First-principles data

zinc-blende GaP (F-43m), Cu on Ga's site, in its lowest form at each charge / HSE06 hybrid DFT (remark: not checked against measurements) / acceptor level (0/−) above Ev 0.28 eV / shift per unit pressure of the (0/-1) defect level measured from the valence band edge, ET − EV -2 meV/GPa / pressure dependence of the (0/-1) level depth below EC, d(EC − ET)/dP -18 meV/GPa [experimental value: GaP (F-43m): defect level above the valence band = 650 meV, or 0.65 eV (for Cu, acceptor, photoconductivity)]
amorphous InGaZnO4 generated with a cooling rate of 270 K/ps, Ga atom (bonded to 4 O at 1.80 to 1.89 Å) (the lower in coupling of 2 such), quenched structure 8, no defects / HSE06 on r2SCAN geometries (remark: such values missed their lab check; a learned potential made the glass) / C_Q(⁷¹Ga) -21.0 MHz
gaseous GeCl3(OCH2CF3), name: trichloro(2,2,2-trifluoroethoxy)germane / binary-encounter-Bethe (BEB) theory on Hartree-Fock orbitals with an ωB97M-V threshold (remark: not checked against measurements) / total ionisation cross section σ_ion for 100 eV electrons 17.9 Å² / total ionisation cross section σ_ion for 200 eV electrons 15.1 Å² / total ionisation cross section σ_ion for 500 eV electrons 9.26 Å² / total ionisation cross section σ_ion for 1000 eV electrons 5.72 Å²
amorphous SiO2 with 4.1 OH per nm², reaction OH* + CF3C2H4SH → C3H4F3S* + H2O, 1.45 nm² cell / ωB97M-V//r2SCAN+rVV10 (remark: r2SCAN+rVV10 missed its lab check on barriers; an unconfirmed saddle; one patch of a glass that a learned potential made; the slab has a lower form) / energy barrier with respect to the adsorbed state 1.61 eV / ETS − E(separated reactants) 0.77 eV
clean (010) face of orthorhombic NiSi (Pnma, shortest axis b), surface Ni atom (bonded to 4 Si; level with the surface's top heavy atom; one of 4 alike) / r2SCAN ΔSCF on r2SCAN+rVV10 geometries (remark: its lab check passed, but had no case like this; the thin slab distorts; the surface is metastable, as it has a lower form) / ΔBE(Ni 2p3/2) vs. the substrate peak -0.84 eV / initial-state part of BE(Ni 2p3/2) − BE(substrate Ni 2p3/2) -0.91 eV / final-state component of the Ni 2p3/2 CLS (referenced to the substrate line) 0.07 eV
the gas-phase dissociation GeMe2Et → GeMeEt + CH3 / r2SCAN-D4//ωB97X-D3(BJ) (remark: not checked against measurements) / bond dissociation energy at 0 K 2.06 eV
gaseous CCl2Br, name: bromodichloromethyl radical / ωB97M-V without VV10//ωB97X-D3(BJ) (remark: not checked against measurements) / mean static electronic polarisability 9.48 Å3
rutile SnO2, Be_Sn defect, growth conditions chosen to minimise the dopant's formation energy, chemical potentials of -4.85 eV (Be) and -3.41 eV (Sn) referenced to the elements / r2SCAN with HSE06 band edges (remark: not checked against measurements) / ΔEf(q = +2) with the Fermi energy at the VBM 3.36 eV / ΔEf(q = +1) with the Fermi energy at the VBM 4.18 eV / ΔEf(q = -2) with the Fermi energy at the VBM 8.68 eV
gaseous Zr(NH2)3⁺, singlet, cation of: triamidozirconium / ωB97X-D3(BJ) / Zr–N distance (center to ligand) 1.985 Å / N-Zr-N bond angle 119 deg
single Ta atom on free-standing ML 1T-HfSe2 with a top-bottom Se vacancy pair at the shortest possible separation, at the saddle point for penetration through the sheet / r2SCAN+rVV10 (remark: the spin state depends on the k-mesh) / Hirshfeld magnetic moment of Ta 0.55 Bohr magnetons / net spin moment 1 Bohr magnetons
reaction Ti(C2H4)CpCl2* → TiCpCl2* + C2H4* on Al-terminated γ-TiAl(110) / harmonic transition-state theory on r2SCAN+rVV10//rev-vdW-DF2 (remark: the same calculation in rev-vdW-DF2 missed its lab check on barriers; the slab's lower magnetic state isn't used) / lg(k_fwd/s⁻¹) at 200 °C 7.6 / lg(k_fwd/s⁻¹) at 300 °C 8.6 / lg(k_fwd/s⁻¹) at 400 °C 9.3
ZnF2 (110), reaction Zn(TMEDA)* + 2 F* → Zn vacancy + ZnF2(TMEDA)(g) (TMEDA = tetramethylethylenediamine) at a top Zn atom (originally bonded to 5 F), surface area of 1.65 nm² per cell / ωB97M-V//r2SCAN+rVV10 (remark: not checked against measurements) / ΔE_des of the etch product 4.66 eV
wurtzite ZnO (P63mc), Se_O defect, charge +1, spin 1/2, about C1 symmetry, nucleus: Se with 4 Zn at 2.38 to 2.49 Å, part of the defect and with the most spin / PBEsol on HSE06 geometries (remark: the isotropic part lacks core polarization; in a test radical the isotropic part was over 25% off the all-electron value) / isotropic ⁷⁷Se hyperfine coupling constant -2.15 MHz / uniaxial hyperfine parameter (A∥ − A_iso)/2 of selenium-77 138 MHz
4H-SiC, (As_Si + v_C) complex, 4H polytype, charge +2, spin 1/2, on the hexagonal site of C and the hexagonal site of Si, about C3v symmetry, nucleus: C with 4 Si at 1.84 to 1.91 Å, 4.74 Å from the atom with the most spin, mean of 3 alike / PBEsol on HSE06 geometries / ¹³C isotropic hyperfine parameter a_iso 6.69 MHz / dipolar part of the ¹³C hyperfine interaction, (A∥ − A_iso)/2 3.06 MHz / Voronoi atomic spin population ρ 0.031 electrons
gaseous NEtMe⁺, rearranged, cation of: ethylmethylaminyl radical / ωB97M-V//ωB97X-D3(BJ) / GS spin multiplicity 1
Cl-terminated Si(001)-(2×1), reaction GeH4(g) + Cl* → GeH3* + HCl(g) (exchange with a surface group; the two bonds swap partners) at a surface Si atom, A = 2.36 nm² per surface cell / HSE06-D3(BJ)//r2SCAN+rVV10 (remark: not checked against measurements; includes a rearrangement after desorption) / ΔE‡_overall, largest rise from any state to a subsequent one, desorption step included 1.80 eV